According to DFT-PBEsol, rutile-type TiO2 with 1 substitutional Bi on the Ti sublattice and 1 interstitial H per 8-formula-unit cell (most stable configuration found, cell and ions fully relaxed, P1 symmetry, ideal rutile axes (a ≤ b)) (remark: not checked against measurements; the cell is polar, so this may be a frozen ferroelectric's response; undoped rutile TiO2 comes out much too soft; includes local shifts around the defects) has an ionic polarization calculated from formal charges of 18.6 μC/cm2.
According to r2SCAN+rVV10, perovskite SrTiO3 with 4 Sr replaced by Ca in a supercell of 8 formula units (0% equibiaxial strain in the (111) film plane, single quasirandom cell in space group P1, a ≤ b ≤ c in the pseudocubic frame) (remark: not checked against measurements; the perovskite cell's tilts and polarity may come from its cation order; the cell is polar, so this may be a frozen ferroelectric's response; omits the quantum motion that keeps real SrTiO3 non-polar; includes local shifts around the defects) has an ionic polarization calculated from formal charges of 25.7 μC/cm2.
At the r2SCAN+rVV10 level, CaTiO3 perovskite ((111) film at 0% biaxial strain, space group Pnma, pseudocubic axes a ≤ b ≤ c) (remark: not checked against measurements; functionals disagree on whether it's polar; its symmetry isn't settled) shows an ionic polarization calculated from formal charges of 0.0 μC/cm2.
According to DFT (LDA), PbTiO3 perovskite (Amm2 phase, (001) film biaxially strained by +1%, pseudocubic setting with a ≤ b) (remark: not checked against measurements; the cell is polar, so this may be a frozen ferroelectric's response) has an ionic polarization calculated from formal charges of 45.2 μC/cm2.
At the DFT-PBEsol level, SrTiO3 perovskite ((110) film clamped to the lattice of SrVO3, space group Imm2, pseudocubic axes a ≤ b) (remark: not checked against measurements; functionals disagree on whether it's polar; the cell is polar, so this may be a frozen ferroelectric's response; omits the quantum motion that keeps real SrTiO3 non-polar) shows an ionic polarization calculated from formal charges of 7.0 μC/cm2.
According to DFT-PBEsol, rutile TiO2 with 1 Sn for Ti in 16 formula units (stress-free, space group Cm, the ideal rutile cell's axes a ≤ b) (remark: not checked against measurements; functionals disagree on whether it's polar; the cell is polar, so this may be a frozen ferroelectric's response; undoped rutile TiO2 comes out much too soft; includes local shifts around the defects) has an ionic polarization calculated from formal charges of 4.7 μC/cm2.
At the DFT-PBEsol level, anatase-phase TiO2 with 2 Dy substituted for Ti and 1 O atom removed in a cell of 16 formula units (energetically preferred among sampled configurations, mechanically free, P1 structure, axes a ≤ b of the anatase parent cell) (remark: not checked against measurements; the anatase cell is probably only metastable; functionals disagree on whether it's polar; the cell is polar, so this may be a frozen ferroelectric's response; includes local shifts around the defects) shows an ionic polarization calculated from formal charges of 3.3 μC/cm2.
According to DFT-PBEsol, perovskite SrTiO3 with 1 Sc for Ti and 1 interstitial H in 4 formula units (lowest arrangement found, stress-free, space group P1, pseudocubic axes a ≤ b ≤ c) (remark: not checked against measurements; the cell is polar, so this may be a frozen ferroelectric's response; omits the quantum motion that keeps real SrTiO3 non-polar; includes local shifts around the defects) has an ionic polarization calculated from formal charges of 12.7 μC/cm2.
According to r2SCAN+rVV10, perovskite CaTiO3 with 3 La for Ca and 3 Al for Ti in 8 formula units (one quasi-random cell, stress-free, space group P1, pseudocubic axes a ≤ b ≤ c) (remark: not checked against measurements; the perovskite cell's tilts and polarity may come from its cation order; the cell is polar, so this may be a frozen ferroelectric's response; includes local shifts around the defects) has an ionic polarization calculated from formal charges of 4.9 μC/cm2.
At the DFT-PBEsol level, Al-substituted rutile TiO2 (16-f.u. supercell, 2 Al_Ti, 1 oxygen vacancy) (epitaxial (101) film at a biaxial strain of +2%, most stable of the arrangements tested, P1 structure, in the ideal rutile frame) (remark: not checked against measurements; the rutile cell can't hold a distortion that may lower it; for one orientation of the dopants; the cell is polar, so this may be a frozen ferroelectric's response; undoped rutile TiO2 comes out much too soft; includes local shifts around the defects) shows an ionic polarization calculated from formal charges of 10.9 μC/cm2.
At the DFT (LDA) level, perovskite-type SrTiO3 in which lanthanum replaces 2 of the strontium atoms and scandium replaces 2 of the titanium atoms in 8 formula units (single quasirandom supercell relaxed to zero stress, Cc, pseudocubic axes ordered a ≤ b ≤ c) (remark: not checked against measurements; the cell is polar, so this may be a frozen ferroelectric's response; its symmetry isn't settled; omits the quantum motion that keeps real SrTiO3 non-polar; includes local shifts around the defects) shows an ionic polarization calculated from formal charges of 15.1 μC/cm2.
According to DFT (LDA), Ce-doped anatase TiO2 (1 Ce replacing Ti per 8 f.u.) (stress-free, space group Cmm2, the ideal anatase cell's axes a ≤ b) (remark: not checked against measurements; functionals give different space groups; the cell is polar, so this may be a frozen ferroelectric's response; includes local shifts around the defects) has an ionic polarization calculated from formal charges of 8.2 μC/cm2.
According to DFT-PBEsol, rutile TiO2 ((110) film strained 25% of the way to the lattice of RuO2, space group Cmm2, the ideal rutile cell's axes a ≤ b) (remark: not checked against measurements; functionals disagree on whether it's polar; the cell is polar, so this may be a frozen ferroelectric's response; its symmetry isn't settled; undoped rutile TiO2 comes out much too soft) has an ionic polarization calculated from formal charges of 12.6 μC/cm2.
According to DFT (LDA), perovskite SrTiO3 with 3 Ba for Sr in 4 formula units (lowest arrangement found, (111) film at 0% biaxial strain, space group Pm, pseudocubic axes a ≤ b ≤ c) (remark: not checked against measurements; for one orientation of the dopants; the cell is polar, so this may be a frozen ferroelectric's response; omits the quantum motion that keeps real SrTiO3 non-polar; includes local shifts around the defects) has an ionic polarization calculated from formal charges of 15.5 μC/cm2.
At the DFT-PBEsol level, TiO2 (anatase, 8 f.u.) with Y on 1 of the Ti sites and Cl on 1 of the O sites (energetically preferred among sampled configurations, mechanically free, P1 structure, axes a ≤ b of the anatase parent cell) (remark: not checked against measurements; functionals give different space groups; the cell is polar, so this may be a frozen ferroelectric's response; includes local shifts around the defects) shows an ionic polarization calculated from formal charges of 6.6 μC/cm2.
At the r2SCAN+rVV10 level, perovskite BaTiO3 with 4 Ti replaced by Hf in a supercell of 8 formula units (single quasirandom supercell relaxed to zero stress, Cc, pseudocubic axes ordered a ≤ b ≤ c) (remark: not checked against measurements; the cell is polar, so this may be a frozen ferroelectric's response; includes local shifts around the defects) shows an ionic polarization calculated from formal charges of 10.4 μC/cm2.